The band of the symmetric C-H stretch of CH3 bonded to N (6 modes per cell) at the reacting site after the step Zn-O-H* + Hf(NMe2)4 → Zn-O-Hf(NMe2)3* + HNMe2 (earlier: ZnMe2 binds at O-H and loses Me as CH4, then H2O replaces the grafted group's Me with OH, releasing CH4) on hydroxylated (101) face of α-cristobalite SiO₂ with 4.9 OH nm⁻² present as single silanols (lateral cell size 1.6 nm²) was studied in r²SCAN+rVV10 (remark: such values missed their lab check in r2SCAN+rVV10; the product may have lower forms), where its intensity-weighted centroid of the harmonic frequencies equals 2945 cm⁻¹, its 0→1 transition wavenumber (Morse oscillator estimate) equals 2815 cm⁻¹ and its harmonic freq. (deuterated, H → D) equals 2114 cm⁻¹.